DFT results

[DFT (r2SCAN)] Sc5TaC4 [C2/m]: permittivity at 633 nm (ε1) = -1.2, permittivity at 633 nm (ε2) = 15
[DFT (r2SCAN)] Cu3 Ga1 Pt2 [Pmm2]: permittivity at 633 nm (ε1) = -3.8, permittivity at 633 nm (ε2) = 23
[DFT (r2SCAN)] Cu5 Ga1 Pt6 [Immm]: permittivity at 633 nm (ε1) = -5.6, permittivity at 633 nm (ε2) = 16
[DFT (r2SCAN)] Fe1 Ga1 Mn1 Ta1 [F-43m]: permittivity at 633 nm (ε1) = 8.6, permittivity at 633 nm (ε2) = 19
[DFT (r2SCAN)] CaIrGa [Pnma]: permittivity at 633 nm (ε1) = 0.43, permittivity at 633 nm (ε2) = 24
[DFT (r2SCAN)] As1 Sc1 Zr1 [P4/nmm]: permittivity at 633 nm (ε1) = 2.1, permittivity at 633 nm (ε2) = 12
[DFT (r2SCAN)] La5RuIn [P4/mmm]: permittivity at 633 nm (ε1) = -4.3, permittivity at 633 nm (ε2) = 21
[DFT (r2SCAN)] Hf4AgN2 [Cmcm]: permittivity at 633 nm (ε1) = 1.6, permittivity at 633 nm (ε2) = 17
[DFT (r2SCAN)] Co2 Ge2 Ho1 [I4/mmm]: permittivity at 633 nm (ε1) = 1.9, permittivity at 633 nm (ε2) = 14
[DFT (r2SCAN)] MgCuIn [P-62m]: permittivity at 633 nm (ε1) = -7.5, permittivity at 633 nm (ε2) = 27
[DFT (r2SCAN)] Ga1 Pd1 Ta1 [I4mm]: permittivity at 633 nm (ε1) = 7.1, permittivity at 633 nm (ε2) = 19
[DFT (r2SCAN)] Al1 Ca3 Mg2 [P4/mmm]: permittivity at 633 nm (ε1) = -6.7, permittivity at 633 nm (ε2) = 12
[DFT (r2SCAN)] Hf1 Sn1 Tc1 [I4/mmm]: permittivity at 633 nm (ε1) = 13, permittivity at 633 nm (ε2) = 19
[DFT (r2SCAN)] ZnIn5Ga4 [C2/m]: permittivity at 633 nm (ε1) = -48, permittivity at 633 nm (ε2) = 19
[DFT (r2SCAN)] Sb1 Sn3 Y2 [I41/amd]: permittivity at 633 nm (ε1) = -2.6, permittivity at 633 nm (ε2) = 17
[r²SCAN+rVV10] NbBi2 [I4/mcm]: permittivity at 633 nm (ε1) = 7.9, permittivity at 633 nm (ε2) = 24